Q: What does r2SCAN give for Ga₂O₃ [#12] (β-Ga₂O₃ prototype, setting b < c < a, β = 104°, shear in the (100)[010] slip system, other σ_ij = 0) (remark: this method missed its lab check; the functionals may not fail in the same way; in r2SCAN an instability sets in before the peak)?
A: The normalized ideal shear strength τ_max/G is 0.140.